Compound  Symmetry  System  Theory  Result
Li<sub>2</sub>Co<sub>3</sub>NbO<sub>8</sub>  R-3m, No. 166  -  PBE  formation enthalpy -1.71 eV atom⁻¹
ordered W<sub>0.5</sub>Mo<sub>0.5</sub>N  Pmc2<sub>1</sub>, No. 26  (010) biaxial strain, ε<sub>∥</sub> = -2.4%, ε<sub>⊥</sub> = 0  WC  N(E) within ~0.2 eV of E<sub>F</sub> 0.396 states/eV per atom; strain energy 36.69 meV/atom; mean in-plane normal stress in the tension-positive convention -25.82 GPa
ordered Hg<sub>0.25</sub>Zn<sub>0.75</sub>S<sub>0.75</sub>Se<sub>0.25</sub>  P3m1, No. 156  -  optB88-vdW  θ<sub>D</sub> from the mean sound velocity 246.3 K
In<sub>2</sub>AlP<sub>3</sub>  P3m1, No. 156  (11-20) biaxial strain, ε<sub>∥</sub> = +2%, ε<sub>⊥</sub> = 0  GW (G₀W₀@PBE)  calculated band gap 1.31 eV